{"formula": "SiCl3F(a) → SiCl3(a) + F(a) on the Si-terminated (112) face of the tetragonal polymorph of MoSi2", "xc": "rev-vdW-DF2", "remark": "not checked against measurements", "reaction energy (each species adsorbed separately) [eV]": -1.21}
{"formula": "cyclo[C(CH2CH2)CH(O)CHCHCHCH]* + * → cyclo[C(CHCH2)CH(O)CHCHCHCH]* + H* over Ru(10-15)", "xc": "RPBE//rev-vdW-DF2", "remark": "not checked against measurements", "reaction energy (each species adsorbed separately) [eV]": -0.71}
{"formula": "*Ta(NH3)F5 → *Ta(NH2)(HF)F4 on ε-TaN(10-11) (N-terminated)", "xc": "RPBE//rev-vdW-DF2", "remark": "this method puts whole depositions too far uphill", "reaction energy (each species adsorbed separately) [eV]": 1.15}
{"formula": "HfO2 with an amorphous structure", "case": "reaction Hf-O + HBr → Hf-Br + H-O of one molecule with one Hf-O bond, at one 2.26 Å bond picked as typical, with the attacked Hf bonded to 7 O, and the leaving O to 4 Hf at angles of 103°, 114° and 137° to the bond", "xc": "PBE0-D3(BJ) on r2SCAN+rVV10 geometries", "remark": "the same calculation in r2SCAN+rVV10 missed its lab check on reaction energies; a learned potential made the glass; other bonds change too; the search is unsure in glasses with a metal; the molecule falls apart with no barrier; includes a lasting rearrangement of the glass", "reaction energy (from the free gas and the empty glass, negative if favourable) [eV]": 2.34}
{"formula": "methylated amorphous SiO2 (a model of SiOCH), with 2.8 Si-CH3 and 1.4 OH per nm²", "case": "reaction CF3C2H4SH → C3H4F3S* + H* (by S-H scission, opening one of the surface's Si-O bonds), 1.45 nm² cell", "xc": "optB88-vdW//r2SCAN+rVV10", "remark": "not checked against measurements; one patch of a glass that a learned potential made; the slab may have a lower form", "reaction energy (from the separated reactants to the adsorbed products) [eV]": 0.16}
{"formula": "otherwise H-covered Si(001)-2×1, with one Ge atom in the nearest like top site that isn't bonded to the site", "case": "reaction Cl* + H* → HCl(g) (recombinative desorption) at the two atoms of one dimer (Si-Cl and Si-H), 2.36 nm² cell", "xc": "HSE06-D3(BJ)//r2SCAN+rVV10 with a CCSD(T) cluster correction", "remark": "not checked against measurements", "reaction energy (to the separated products) [eV]": 2.99}
{"formula": "reaction MoCp(CO)2(NO)* → MoCp(CO)(NO)* + CO* on Mo(110) precovered with 11.4 O per nm²", "case": "1.75 nm² cell", "xc": "rev-vdW-DF2", "remark": "this method puts whole depositions too far uphill; the layer rearranges into a higher form than its reference, and a lower one may exist; the layer has a lower arrangement that the search missed", "reaction energy (each species adsorbed separately) [eV]": -0.79}
{"formula": "elementary step Al(C2H5)2F* → Al(C2H5)F* + C2H5* on RhAl(110) with mixed Al/Rh termination", "xc": "optB88-vdW//rev-vdW-DF2", "remark": "this method puts whole depositions too far uphill", "reaction energy (each species adsorbed separately) [eV]": -0.11}
{"formula": "amorphous Ta2O5 surface bearing 4.7 OH groups per nm²", "case": "reaction O-HfCl3* + H2O → O-HfCl2(OH)* + HCl (co-reactant's ligand exchange; following O-H* + HfCl4 → O-HfCl3* + HCl; the grafted Hf is bonded to two O and one OH of the surface), 1.27 nm² cell", "xc": "HSE06-D3(BJ)//r2SCAN+rVV10", "remark": "not checked against measurements; one patch of a glass that a learned potential made; other bonds change too", "reaction energy (from the separated reactants to the separated products) [eV]": 0.43, "reaction energy (from the separated reactants to the adsorbed products, before desorption) [eV]": -0.08, "desorption energy of the gaseous product [eV]": 0.51}
{"formula": "hydroxylated monoclinic ZrO2(-111), with 4.5 bridging OH per nm²", "case": "reaction O-H* + MoCl5 → O-MoCl4* + HCl, 1.33 nm² cell", "xc": "HSE06-D3(BJ)//r2SCAN+rVV10", "remark": "not checked against measurements", "reaction energy (from the separated reactants to the adsorbed products) [eV]": -3.74, "reaction energy (from the separated reactants to the separated products) [eV]": -3.11, "desorption energy of the gaseous product [eV]": 0.63}
{"formula": "dissociation of adsorbed Al(CH3)3F into adsorbed Al(CH3)3 and F on Rh(111)", "xc": "r2SCAN+rVV10//rev-vdW-DF2", "remark": "this method puts whole depositions too far uphill; a bond is so stretched that an adsorbate may be little more than its pieces; a pose with a barely broken bond is lower; the slab's lower magnetic state isn't used", "reaction energy (each species adsorbed separately) [eV]": -0.09}
{"formula": "reaction cyclo[CH(SiH2)CHCHCHCH]* → cyclo[CH(SiH)CHCHCHCH]* + H* on Si-terminated NbSi2(10-12)", "xc": "RPBE//rev-vdW-DF2", "remark": "not checked against measurements", "reaction energy (each species adsorbed separately) [eV]": -0.10}
{"formula": "a-TiO2 with an OH site density of 4.1 sites/nm²", "case": "reaction O-H* + MoCl5 → O-MoCl4* + HCl at a full inhibitor layer of butylphosphonic acid (bound by BuPO3H2 + OH* → PC4H10O3* + H2O; 3.4 per nm²), less one molecule per cell,, 1.46 nm² cell", "xc": "optB88-vdW//r2SCAN+rVV10", "remark": "not checked against measurements; one patch of a glass that a learned potential made; the reference layer relaxed to a lower form", "reaction energy (from the separated reactants to the separated products) [eV]": 0.99}
{"formula": "elementary step AlH(CH3)2Cl* → AlH(CH3)Cl* + CH3* on NiAl(110) with mixed Al/Ni termination", "xc": "rev-vdW-DF2", "remark": "this method puts whole depositions too far uphill", "reaction energy (each species adsorbed separately) [eV]": -0.57}
{"formula": "loss of one I atom from adsorbed CH3I to the Al/Ir-terminated IrAl(110) surface, leaving CH3* and I*", "xc": "optB88-vdW//rev-vdW-DF2", "remark": "not checked against measurements", "reaction energy (each species adsorbed separately) [eV]": -1.08}
{"formula": "bare TiN(100)", "case": "reaction MoF6 → MoF5* + F* (dissociative adsorption), 1.16 nm² cell", "xc": "RPBE//r2SCAN+rVV10", "remark": "not checked against measurements; its electronic state is in doubt; the path was followed in a higher electronic state", "reaction energy (from the separated reactants to the product) [eV]": -4.50}
{"formula": "the reaction cyclo[CH(SiH3)CHCHCHCH]* → (Cp)* + SiH3* on Si-terminated C54-TiSi2(111)", "xc": "RPBE//rev-vdW-DF2", "remark": "not checked against measurements; the surface itself rearranges", "reaction energy (each species adsorbed separately) [eV]": -0.37}
{"formula": "conversion of ZnI* + H* to Zn* + HI* over the copper (111) surface", "xc": "r2SCAN+rVV10//rev-vdW-DF2", "remark": "this method puts whole depositions too far uphill", "reaction energy (each species adsorbed separately) [eV]": 1.71}
{"formula": "reaction cyclo[C(CH3)(SiCl2)CHCHCHCH]* → (MeCp)* + SiCl2* on Si-terminated ZrSi2(021) (axes c < a < b)", "xc": "rev-vdW-DF2", "remark": "not checked against measurements", "reaction energy (each species adsorbed separately) [eV]": -0.54}
{"formula": "the reaction CH3N(CH3)CH2CH(CH2)O* → CH3N(CH3)CH2CHCH2* + O* on Al-terminated θ-CuAl2(001)", "xc": "rev-vdW-DF2", "remark": "not checked against measurements; the surface itself rearranges", "reaction energy (each species adsorbed separately) [eV]": -1.13}
{"formula": "hydrogenated amorphous silicon carbonitride (SiCN:H) with 21% H (modelled as Si46N32C26H28)", "case": "reaction Si-H + HF → Si-F + H2 of one molecule with one Si-H bond, at one 1.49 Å bond picked as typical, with the attacked Si bonded to H at 1.49, N at 1.87, C at 1.88 and C at 1.98 Å, and the leaving H to 1 Si", "xc": "r2SCAN+rVV10", "remark": "this method missed its lab check on reaction energies; the glass is a bond-switching model; this glass's gap and easiest reactions may be those of defects", "reaction energy (from the free gas and the empty glass, with the by-product removed to the gas, negative if favourable) [eV]": -1.52}
{"formula": "β-Si3N4(0001) surface with 6.0 NH2/nm² and 6.0 NH/nm²", "case": "reaction N-SiH3* + H → N-SiH2* + H2 (hydrogen abstraction by a radical; following N-H* + SiH3(NiPr2) → N-SiH3* + HNiPr2; the grafted Si is bonded to one NH of the surface), 1.50 nm² cell", "xc": "HSE06-D3(BJ)//r2SCAN+rVV10", "remark": "not checked against measurements", "reaction energy (from the separated reactants to the separated products) [eV]": -0.64, "reaction energy (from the separated reactants to the adsorbed products, before desorption) [eV]": -0.71, "desorption energy of the gaseous product [eV]": 0.07}
{"formula": "reaction cyclo[CCCHCHCH]* → CHCHCHCC* on Ni/Si-terminated NiSi(111) precovered with 13.0 Si per nm²", "case": "1.16 nm² cell", "xc": "RPBE//rev-vdW-DF2", "remark": "not checked against measurements", "reaction energy (each species adsorbed separately) [eV]": 1.18}
{"formula": "reaction Co(tmeda)Cl2* + H* → Co(tmeda)Cl* + HCl* on Co/Si-terminated CoSi(100)", "case": "tmeda: tetramethylethylenediamine", "xc": "RPBE//rev-vdW-DF2", "remark": "this method puts whole depositions too far uphill", "reaction energy (each species adsorbed separately) [eV]": 0.96}
{"formula": "MoO* + * → Mo* + O* on Si-terminated Mo5Si3(110), with * a surface site", "xc": "rev-vdW-DF2", "remark": "this method puts whole depositions too far uphill", "reaction energy (each species adsorbed separately) [eV]": 0.20}
{"formula": "the reaction Ir(CH2CCH2)(CO)3* → Ir(CO)3* + CH2CCH2* on Ir(211)", "xc": "r2SCAN+rVV10//rev-vdW-DF2", "remark": "this method puts whole depositions too far uphill", "reaction energy (each species adsorbed separately) [eV]": -1.25}
{"formula": "the reaction NiO(EtCp)* → Ni(EtCp)* + O* on Ni(111)", "xc": "RPBE//rev-vdW-DF2", "remark": "this method puts whole depositions too far uphill", "reaction energy (each species adsorbed separately) [eV]": -0.24}
{"formula": "H-terminated Si(111) with one H per top-layer Si atom", "case": "etch step (*Si)SiCl3 + H(g) → *Si• + SiHCl3(g) (H• breaking the last Si-Si back bond), 1.15 nm² cell", "xc": "r2SCAN+rVV10", "remark": "not checked against measurements", "reaction energy (from the separated reactants to the separated products) [eV]": -0.90, "reaction energy (from the separated reactants to the adsorbed products, before desorption) [eV]": -1.20, "desorption energy of the gaseous product [eV]": 0.29}
{"formula": "W(110) at a terrace loading of 3.5 Cl/nm²", "case": "etch step *WOCl2 + *Cl → WOCl3(g) (the W is an adatom, and takes Cl from the terrace), 1.13 nm² cell", "xc": "r2SCAN+rVV10", "remark": "not checked against measurements; the open-shell product is less sure", "reaction energy (to the separated products) [eV]": 5.84}
{"formula": "Cu2O(100) model of the Cu native oxide, with 5.6 bridging OH sites per nm²", "case": "reaction O-H* + Ru(C6H6)(chd) → O-Ru(chd)(C6H6·H)* (Ru(C6H6)(chd) = (benzene)(1,3-cyclohexadiene)ruthenium), 1.43 nm² cell", "xc": "rev-vdW-DF2//r2SCAN+rVV10", "remark": "not checked against measurements", "reaction energy (from the separated reactants to the adsorbed products) [eV]": 0.42}
{"formula": "Co(0001) at a terrace loading of 1.2 Br/nm²", "case": "etch step *CoBr + *Br → CoBr2(g) (the Co is an adatom, and takes Br from the terrace), 0.84 nm² cell", "xc": "r2SCAN+rVV10", "remark": "not checked against measurements", "reaction energy (to the adsorbed products, before desorption) [eV]": 0.01}